Computed values

Formula	Symmetry	Method	Shear modulus (Hill average) [GPa]	Young's modulus (Hill average) [GPa]	Highest zone-centre vibration of the computed cell [cm⁻¹]
Ba4ZrSnHf2O12	I4/mmm	SevenNet-l3i5 (machine-learned potential)	92.99	231.8	770.1